Computed values

When Si5Ge in P21 is calculated with GFN1-xTB (tight binding), the enthalpy of mixing ΔH_mix with respect to pure P43212 germanium and P43212 silicon is -53.15 meV/atom.